Simulation summary

SiGe (F-43m) with Ga on 3.12% of the Si sites (7.3×10²⁰ cm⁻³), ordered alloy, periodic array of neutral dopants, at the undoped r2SCAN lattice, no spin-orbit coupling | LAK on r2SCAN geometries (remark: not checked against measurements) | calculated forbidden energy gap of the dopant-free host 1.112 eV
F-doped β-Ga2O3 (C2/m, 2.78% of O sites substituted, 1.6×10²¹ cm⁻³), neutral impurity under periodic boundary conditions, site surrounded by 3 Ga (1 being tetrahedral), site-symmetry group m (C_s), cell held at the undoped r2SCAN lattice, without spin-orbit coupling | HSE06 on r2SCAN geometries (remark: not checked against measurements) | calculated forbidden energy gap of the dopant-free host 4.149 eV
Sb-doped β-Ga2O3 (C2/m, 8.33% of Ga sites substituted, 3.2×10²¹ cm⁻³), ordered neutral dopants, site CN = 6 (O neighbors), undoped-host lattice (r2SCAN), site sym. m, w/o SOC | r²SCAN (remark: not checked against measurements) | calculated forbidden energy gap of the dopant-free host 2.965 eV | calculated lowest unoccupied minus highest occupied band energy in the doped supercell over the k-point set 1.537 eV
heavily phosphorus-doped 3C-SiC (F-43m, doping concentration 3.0×10²¹ cm⁻³, 6.25% C-site substitution), neutral dopants in a periodic supercell, undoped r2SCAN lattice parameters, without SOC | r²SCAN (remark: not checked against measurements) | calculated forbidden energy gap of the dopant-free host 1.720 eV
crystalline silicon (Fd-3m) with 7.7×10²⁰ cm⁻³ of thallium impurities occupying 1.56% of the lattice sites, neutral dopants in a periodic supercell, undoped r2SCAN lattice parameters, without SOC | TASK on r2SCAN geometries (remark: not checked against measurements) | calculated forbidden energy gap of the dopant-free host 1.024 eV
N-substituted diamond (Fd-3m, N/(N+C) = 1.56%, N content 2.8×10²¹ cm⁻³), without spin-orbit coupling, r2SCAN cell size and shape kept as before doping, periodically spaced neutral dopants, local point group 3m | HSE06 on r2SCAN geometries (remark: not checked against measurements) | calculated forbidden energy gap of the dopant-free host 5.295 eV
2H-MoSe2 (P63/mmc) with Nb on 12.5% of the Mo sites (2.0×10²¹ cm⁻³), bulk layered crystal, periodic array of neutral dopants, at the undoped r2SCAN+rVV10 lattice, no spin-orbit coupling | TASK on r2SCAN+rVV10 geometries (remark: not checked against measurements) | calculated forbidden energy gap of the dopant-free host 1.223 eV
tin-doped R3m InGaZnO4 with a dopant concentration of 3.1×10²¹ cm⁻³ (25% of the zinc sites), gallium and zinc occupying different crystal layers, neutral dopant superlattice, r2SCAN cell parameters of the undoped host, SOC excluded | HSE06 on r2SCAN geometries (remark: not checked against measurements) | calculated forbidden energy gap of the dopant-free host 2.996 eV | calculated lowest unoccupied minus highest occupied band energy in the doped supercell over the k-point set 1.081 eV
selenium-doped GaAs (F-43m) with a dopant concentration of 6.9×10²⁰ atoms/cm³ (3.12% of the arsenic replaced), neutral dopants in a periodic supercell, undoped r2SCAN lattice parameters, without SOC | TASK on r2SCAN geometries (remark: not checked against measurements) | calculated forbidden energy gap of the dopant-free host 1.550 eV
2H-MoSe2 (P63/mmc) with As on 1% of the Se sites (3.2×10²⁰ cm⁻³), bulk layered crystal, periodic array of neutral dopants, at the undoped r2SCAN+rVV10 lattice, no spin-orbit coupling | LAK on r2SCAN+rVV10 geometries (remark: not checked against measurements) | calculated forbidden energy gap of the dopant-free host 1.063 eV
4H-SiC:N (P63mc, [N] = 3.0×10²¹ cm⁻³, 6.25% of C sites), neutral dopant in a periodic supercell, quasi-cubic site with 4 Si neighbors, undoped r2SCAN lattice parameters, 3m site symmetry, without SOC | HSE06 on r2SCAN geometries (remark: not checked against measurements) | calculated forbidden energy gap of the dopant-free host 3.137 eV
Se-doped β-Ga2O3 (C2/m, 2.78% of O sites substituted, 1.6×10²¹ cm⁻³), periodic array of neutral dopants, site beside 3 Ga (1 of them tetrahedral), at the undoped r2SCAN lattice, no spin-orbit coupling | TASK on r2SCAN geometries (remark: not checked against measurements) | calculated forbidden energy gap of the dopant-free host 4.058 eV
zirconium-doped R3m InGaZnO4 with a dopant concentration of 3.1×10²¹ cm⁻³ (25% of the gallium sites), gallium and zinc occupying different crystal layers, neutral dopant superlattice, r2SCAN cell parameters of the undoped host, SOC excluded | r²SCAN (remark: not checked against measurements) | calculated forbidden energy gap of the dopant-free host 1.748 eV
thallium-doped SiGe (F-43m) with a dopant concentration of 7.3×10²⁰ atoms/cm³ (3.12% of the germanium replaced), ordered-alloy model without spin-orbit coupling, periodic arrangement of neutral dopant atoms, undoped bulk r2SCAN cell dimensions | LAK on r2SCAN geometries (remark: not checked against measurements) | calculated forbidden energy gap of the dopant-free host 1.112 eV
antimony-doped β-Ga2O3 (C2/m) at a doping level of 9.5×10²⁰ cm⁻³ (2.5% of the gallium sites), ordered neutral dopants, site CN = 6 (O neighbors), undoped-host lattice (r2SCAN), site sym. m, w/o SOC | HSE06 on r2SCAN geometries (remark: not checked against measurements) | calculated forbidden energy gap of the dopant-free host 4.151 eV | calculated lowest unoccupied minus highest occupied band energy in the doped supercell over the k-point set 1.817 eV
tellurium-doped InAs (F-43m) with a dopant concentration of 5.6×10²⁰ atoms/cm³ (3.12% of the arsenic replaced), ordered neutral dopants, r2SCAN+rVV10 lattice parameters of the pristine host, spin-orbit coupling neglected | r²SCAN (remark: not checked against measurements) | calculated forbidden energy gap of the dopant-free host 0.128 eV
ZnO (P63mc) at a doping level of 2.6×10²¹ cm⁻³ (6.25% substitution of Zn by Ca), neutral dopants in a periodic supercell, undoped r2SCAN lattice parameters, without SOC | TASK on r2SCAN geometries (remark: not checked against measurements) | calculated forbidden energy gap of the dopant-free host 2.068 eV | calculated lowest unoccupied minus highest occupied band energy in the doped supercell over the k-point set 2.244 eV
Hf-doped InGaZnO4 (R3m, 6.25% of In sites, 7.7×10²⁰ cm⁻³), crystal with Ga and Zn in separate layers, periodic array of neutral dopants, at the undoped r2SCAN lattice, site symmetry 3m, no spin-orbit coupling | LAK on r2SCAN geometries (remark: not checked against measurements) | calculated forbidden energy gap of the dopant-free host 1.978 eV
Si (Fd-3m) with Ge on 1.85% of the Si sites (9.2×10²⁰ cm⁻³), periodic array of neutral dopants, at the undoped r2SCAN lattice, no spin-orbit coupling | TASK on r2SCAN geometries (remark: not checked against measurements) | calculated forbidden energy gap of the dopant-free host 1.024 eV | calculated lowest unoccupied minus highest occupied band energy in the doped supercell over the k-point set 1.018 eV
Ge (Fd-3m) with N on 0.463% of the Ge sites (2.0×10²⁰ cm⁻³), periodic array of neutral dopants, at the undoped r2SCAN lattice, no spin-orbit coupling, conduction band edge taken at L | r²SCAN (remark: not checked against measurements; the band edge that is followed isn't the host's outermost in this method) | calculated forbidden energy gap of the dopant-free host 0.448 eV
Ge-doped InGaZnO4 (R3m, 6.25% of In sites, 7.7×10²⁰ cm⁻³), gallium and zinc occupying different crystal layers, neutral dopant superlattice, r2SCAN cell parameters of the undoped host, SOC excluded | LAK on r2SCAN geometries (remark: not checked against measurements) | calculated forbidden energy gap of the dopant-free host 1.978 eV
Ga-substituted Si3Ge (P-4m2, 12.5% of the Ge sublattice, dopant concentration 1.5×10²¹ cm⁻³), ordered-alloy model without spin-orbit coupling, periodic arrangement of neutral dopant atoms, undoped bulk r2SCAN cell dimensions | TASK on r2SCAN geometries (remark: not checked against measurements) | calculated forbidden energy gap of the dopant-free host 0.756 eV
4H-SiC:Ga (P63mc, [Ga] = 3.0×10²¹ cm⁻³, 6.25% of C sites), periodic supercell, dopant charge state q = 0, h site next to 4 Si, undoped r2SCAN cell parameters, site point group 3m, SOC not included | TASK on r2SCAN geometries (remark: not checked against measurements) | calculated forbidden energy gap of the dopant-free host 2.955 eV
InAs (space group F-43m) doped with O to 1.1×10²¹ cm⁻³ (6.25% substitution of As), ordered neutral dopants, r2SCAN+rVV10 lattice parameters of the pristine host, spin-orbit coupling neglected | HSE06 on r2SCAN geometries (remark: not checked against measurements) | calculated forbidden energy gap of the dopant-free host 0.382 eV